First-principles data

diamond-cubic Ge in Fd-3m, As on Ge's site next to B on Ge's site, at the measured lattice, charge 0, atom: Ge with 3 Ge at 2.45 to 2.47 Å and 1 As at 2.52 Å, 2.5 Å from the defect; DFT-r2SCAN; ground-state Bader charge of Ge: 0.10 e; Bader charge difference Δq of Ge (defective minus pristine crystal): 0.10 e
Σ3 [11̄0] tilt ATGB in fcc Cu with (551̄) and (117) terminating planes; DFT-PBEsol (remark: not checked against measurements); W_sep (work of separation): 3.26 J m-2
amorphous Ga-Zn mixed oxide with a molar Ga-to-Zn ratio of 5:1, O atom (bonded to 2 Ga and 1 Zn; 3.17 Å from the defect) at an O vacancy holding two H (charge +2; as one H on metal and a hydroxyl; the missing O was bonded to 2 Ga and 2 Zn; nearest metals Ga at 1.8 Å, Zn at 2.2 Å, Ga at 2.3 Å, Zn at 2.5 Å and Ga at 3.2 Å); DFT-r2SCAN (remark: such values missed their lab check; a learned potential made the glass); ¹⁷O C_Q: 5.83 MHz; EFG asymmetry parameter η: 0.56
amorphous HfO₂ surface with an OH density of 6.7 nm⁻², reaction Hf(NMe2)4 → HfC8H24N4(H)* (in which the surface's O-H bond parts, with what it took from the surface in brackets; Hf(NMe2)4 = tetrakis(dimethylamido)hafnium) at a full inhibitor layer of 3-hexyne (bound by hexyne + H* → C6H11*; 2.5 per nm²), less one molecule per cell,, 1.19 nm² cell, gas at 10 Pa; transition-state theory on ωB97M-V//r2SCAN+rVV10 (remark: not checked against measurements; an unconfirmed saddle; one patch of a glass that a learned potential made; the product can fall back, so it assumes a further step that takes 1 s; with estimated vibrations); log10 of the net rate per site in s⁻¹ at 150 °C, for this reaction in the absence of competing ones: 0.1; log10 of the net rate per site in s⁻¹ at 250 °C, for this reaction in the absence of competing ones: -3.9; log10 of the net rate per site in s⁻¹ at 350 °C, for this reaction in the absence of competing ones: -6.6
S_Al at the Σ3 (111)[11̄0] STGB in CsCl-type NiAl, one solute atom per 0.57 nm²; DFT-PBEsol (remark: not checked against measurements); solute-induced change in the work of separation per solute atom in the Rice-Wang model, lowest-energy site on either fracture surface (negative = embrittling): -2.11 eV
CH₂F₂ on hydroxylated α-cristobalite SiO₂(101) with 4.9 Q3 silanols per nm², coverage 0.61 per nm², intact; ωB97M-V//r2SCAN+rVV10 (remark: the same calculation in r2SCAN+rVV10 missed its lab check); electronic adsorption energy ΔE_ads, exothermic negative: -0.35 eV
Si–N bond cleavage in Si(NH₂)₃-NHSi(CH₃)₃ (a cluster model of SiCN) by HF together with H₃O⁺ in aqueous solution, 3 further explicit waters, etchant at 1 mol/L, its parts already together, an alternative to the lowest path found, associative path; PBE0-D3(BJ)/SMD//B3LYP-D4 (remark: this method missed its lab check; ωB97M-V's Si-N barriers are far below those from measured etch rates); Gibbs energy of activation at 25 °C taken as the largest increase from the reactants or any preceding minimum: 53.7 kJ mol⁻¹
monoclinic gallia, silicon atom occupying a gallium lattice site, charge +1, at a 4-fold site of Ga, Cs symmetry, local vibrational mode: the 2nd highest of 4; PBEsol at r2SCAN's lattice (remark: its lab check passed, but had no case like this); harmonic vibrational frequency: 866 cm^-1
zinc blende SiGe in #216, fluorine interstitial complexed with a germanium-site vacancy, an ordered alloy, charge -2, spin 1/2, about Cs symmetry, nucleus: Si with 4 Ge at 2.39 to 2.41 Å, 2.39 Å from the atom with the most spin, mean of 2 alike; DD-PBE0 on HSE06 geometries (remark: the isotropic part lacks core polarization); isotropic hyperfine constant a(²⁹Si): -10.1 MHz; ²⁹Si anisotropic hyperfine parameter b (with A∥ = a + 2b): -2.33 MHz
amorphous mixed oxide of indium, gallium and zinc in the atomic proportions 2:2:1, In atom (bonded to 5 O; to 6 O without the defect; 3.18 Å from the defect) at interstitial H (charge -1; as H on metal; nearest metals Ga at 1.7 Å, Zn at 1.7 Å, In at 3.0 Å, Ga at 3.0 Å and In at 3.2 Å); HSE06 on r2SCAN geometries (remark: such values missed their lab check, which had only other elements; a learned potential made the glass; usually not the lowest form at this charge; includes a lasting rearrangement of the glass); ¹¹⁵In quadrupolar coupling constant C_Q: -210 MHz
organosilicate glass (SiCOH) with two methyl groups to three Si (modelled as Si27C18O45H54), reaction Si-O + H2 → Si-H + H-O of one molecule with one Si-O bond, at one 1.64 Å bond picked as typical, with the attacked Si bonded to 3 O and 1 C, and the leaving O to 2 Si at an angle of 134° to the bond; rev-vdW-DF2 on r2SCAN+rVV10 geometries (remark: barely checked against measurements; the glass is a bond-switching model; probably about 0.2 eV too low, to judge by coupled cluster on molecules); energy of the transition state with respect to the separated reactants (free molecule and glass): 2.63 eV; barrier to reaction from the molecule's energetically most favourable state beside the bond: 2.73 eV
atomic F adsorbed on bare θ-TaN(0001), ending in Ta, coverage 1.12 per nm²; vdW-DF2 (remark: the surface is metastable, as it has a lower form); shortest interfacial F-Ta bond, adsorbate F to substrate Ta: 2.25 Å
O-deficient orthorhombic Pca2_1 HfO₂ with uncompensated vacancies on 1.56% of the O sites, (001) film at -2% biaxial strain, Hf32O63 cell, single domain, axis 1 the long one and 3 along the polarization as counted from fluorite; r2SCAN+rVV10 (remark: not checked against measurements); effective piezoelectric coefficient d33,f of a clamped film along the film normal: -2.25 pm/V
reaction Cu(acac)2* → Cu(acac)* + acac* on Al-terminated θ-CuAl2(001) precovered with 10.9 O per nm², 1.83 nm² cell, acac: acetylacetonate; optB88-vdW//rev-vdW-DF2 (remark: the same calculation in rev-vdW-DF2 missed its lab check on clean surfaces' barriers; the surface itself rearranges; the layer rearranges into a lower form than its reference; an adsorbed state may be short-lived; it may split as it lands; the layer has a lower arrangement that the search missed; counts from the reactant's rearranged layer; the top may be too high, as its layer is in a higher form than the reactant's; only an estimate, as no saddle converged; further bonds break past the saddle; the top lies below the separated reactants or products); activation energy (Ea) relative to the adsorbed reactant state: -0.07 eV
gaseous ReCl4, name: rhenium tetrachloride; ωB97M-V without VV10//ωB97X-D3(BJ); electric dipole moment: 0.00 D
gas-phase dissociative electron attachment e⁻ + GeMe3(acac) → GeMe2(acac) + CH3⁻, acac: acetylacetonato; B2GP-PLYP-D3(BJ)//ωB97X-D3(BJ) (remark: not checked against measurements); 0 K thermochemical threshold energy: 2.51 eV